DFT results

Compound & Symmetry & Method & Result \\
\hline
lithium yttrium neptunium fluoride Li$_{2}$YNpF$_{8}$ & I$\bar{4}$ & r²SCAN & Np local moment 3.48 μ_B \\
W-Co compound W$_{7}$Co$_{6}$ & R$\bar{3}$m & r²SCAN & per-atom electron population of the occupied W(5d) states 5.0; occupied W 5d band center relative to the Fermi level -3.17 eV; per-atom electron population of the occupied Co(3d) states 7.8; occupied Co 3d band center relative to the Fermi level -2.33 eV \\
strontium nickel tantalum oxide Sr$_{2}$NiTaO$_{6}$ & Fm$\bar{3}$m & r2SCAN+U & magnetic moment 0.1 μB/atom \\
Ca-Mg-Ag compound CaMg$_{4}$Ag$_{2}$ & Cmmm & r²SCAN & calcium 3d density of states at the Fermi energy per eV per calcium atom 0.60; silver 4d density of states at the Fermi energy per eV per silver atom 0.031 \\
Gd1 I2 La1 P1 & P3m1, trigonal & r2SCAN+rVV10 & abs(m$_{spin}$) on Gd (SOC) 7.02 μ_B \\
LaB2C2 & P4/mbm & r²SCAN & hyperbolic spectral bandwidth Δ(ħω) 0.00 eV; average imaginary part of the interband relative permittivity (800–2500 nm) 4.0 \\
Ta5B2P & I4/mcm & r²SCAN & average volume of tantalum atoms by Bader partitioning 14.0 Å3; average volume of boron atoms by Bader partitioning 10.8 Å3; average volume of phosphorus atoms by Bader partitioning 17.2 Å3 \\
ScMo13P9 & P-6m2 & r²SCAN & ħω_p (intraband, unscreened) 2.45 eV; lowest principal unscreened plasma frequency 2.00 eV; lowest plasmon excitation energy 22.44 eV; solar absorptivity of the opaque material 40 %; visible light transmittance of a 10 nm film 18 %; hyperbolic spectral bandwidth Δ(ħω) 0.00 eV \\
Mn1 Nb1 Ni9 V1 & R3m, rhombohedral & r²SCAN & mean Bader charge on niobium atoms 1.27 e; mean Bader charge on vanadium atoms 1.16 e; mean Bader charge on manganese atoms 0.77 e; mean Bader charge on nickel atoms -0.36 e \\
C$_{11}$H$_{6}$ClO$_{3}$P & P$\bar{1}$ & r2SCAN+rVV10 & theoretical band gap 2.7 eV \\
Ca-La-Ir compound CaLa$_{5}$Ir$_{4}$ & C2/m & r²SCAN & average volume of calcium atoms by Bader partitioning 14.7 Å3; average volume of lanthanum atoms by Bader partitioning 23.6 Å3; average volume of iridium atoms by Bader partitioning 33.6 Å3 \\
La5ZnSi2 & I4/mcm & r²SCAN & mean atomic volume 29 Å^3/atom \\
Zr-Pd-Ag compound Zr$_{4}$PdAg & Cmmm & r²SCAN & shear modulus G 46.2 GPa; E 123 GPa; ν 0.33; crystal density 7.76 g/cm³; B 119 GPa; Ranganathan–Ostoja-Starzewski anisotropy index 0.98 \\
rubidium indium bromide Rb$_{3}$InBr$_{4}$ & I4/mmm & HSE06 & theoretical direct gap E$_{g}$^dir 3.33 eV; theoretical band gap with SOC 3.22 eV \\
cerium mercury cobalt fluoride CeHg$_{2}$Co$_{3}$F$_{12}$ & C2/m & r2SCAN+U & mean atomic volume 19 Å^3/atom \\
thallium ytterbium sulfide Tl$_{3}$YbS$_{3}$ & P2$_{1}$/m & r2SCAN+rVV10 & mean atomic volume 28 Å^3/atom \\